Simulation summary

[r2SCAN meta-GGA] Nd₂Ru₅B₄(130) surface (Fmmm, No. 69): work function Φ = 3.77 eV
[r2SCAN meta-GGA] Mo₂Tc₂C₃(311̄) surface (C2/m, No. 12): work function Φ = 4.33 eV
[r2SCAN meta-GGA] Ti₂CSe₂(0001) surface (P3̄m1, No. 164): work function Φ = 5.70 eV
[r2SCAN meta-GGA] OsSbP(100) surface (P2₁/c, No. 14): work function Φ = 4.72 eV
[r2SCAN meta-GGA] Ca6Au5 (Immm), (001) surface: work function Φ = 2.70 eV
[DFT (PBEsol)] ZrIrSi (Pnma), (201) surface: work function Φ = 4.07 eV
[r2SCAN meta-GGA] Ni₇Pt₄Te(001) surface (P4/mmm, No. 123): work function Φ = 4.37 eV
[r2SCAN meta-GGA] RbMnZnAs₂(001) surface (Pnma, No. 62): work function Φ = 3.54 eV
[r²SCAN+rVV10] CrNbSe₅(100) surface (P2₁/m, No. 11): work function Φ = 4.93 eV
[r2SCAN meta-GGA] WSi₃(010) surface (Cmcm, No. 63): work function Φ = 5.26 eV
[r2SCAN meta-GGA] WPt4 (I4/m), (110) surface: work function Φ = 5.01 eV
[r2SCAN meta-GGA] Hf3Cu4Sn4 (P-43m), (110) surface: work function Φ = 4.27 eV
[DFT (PBEsol)] BaNi₂P₄(013) surface (Cccm, No. 66), without spin polarization: work function Φ = 3.93 eV
[r2SCAN meta-GGA] Ba₂Pd₃PtTl₂In₂(112) surface (P4̄m2, No. 115): work function Φ = 3.45 eV
[r²SCAN+rVV10] BaW₄N₅(001) surface (P4/mmm, No. 123): work function Φ = 1.82 eV
[r2SCAN meta-GGA] SmRuGe(101) surface (Pnma, No. 62): work function Φ = 2.88 eV
[r2SCAN meta-GGA] Hf₂Mo₃N₆(112̄2) surface (P6₃/mcm, No. 193): work function Φ = 4.24 eV
[r2SCAN meta-GGA] SrPd₅(213̄0) surface (P6/mmm, No. 191): work function Φ = 3.83 eV
[r²SCAN+rVV10] Rh₃Te₈(112̄0) surface (R3̄, No. 148): work function Φ = 4.93 eV
[r²SCAN+rVV10] rock-salt LaS (Fm-3m), (100) surface: work function Φ = 2.13 eV [experiment: LaS (phase not stated): work function = 4.15 eV (1700 K, thermionic emission)]
[r2SCAN meta-GGA] orthorhombic dimanganese boride(011) surface: work function Φ = 4.08 eV
[r²SCAN+rVV10] dihafnium sulfide(101̄1) surface (P6₃/mmc, No. 194): work function Φ = 4.08 eV
[r2SCAN meta-GGA] HfZr₂Si(111) surface (P4₂/n, No. 86): work function Φ = 3.83 eV
[r2SCAN meta-GGA] TaPd12Al3 (P4/mmm), (114) surface: work function Φ = 4.82 eV
[r2SCAN meta-GGA] MgPd4 (P213), (100) surface: work function Φ = 4.32 eV
[r2SCAN meta-GGA] C14 CeOs2 (P63/mmc), (10-12) surface: work function Φ = 3.29 eV
[r2SCAN meta-GGA] BaCuGa(210) surface (P2₁3, No. 198): work function Φ = 2.97 eV
[r2SCAN meta-GGA] Y₂Os₃Ir(0001) surface (R3̄m, No. 166): work function Φ = 2.69 eV
[r2SCAN meta-GGA] BaAcCu₄(100) surface (C2/m, No. 12): work function Φ = 2.75 eV
[DFT-LDA] copper(I) telluride(001) surface (C2/m, No. 12): work function Φ = 4.41 eV
[r2SCAN meta-GGA] MnRhPdIn(100) surface (P2₁/m, No. 11): work function Φ = 4.58 eV
[DFT (PBEsol)] Li2CuAl (Pmmm), (001) surface: work function Φ = 2.95 eV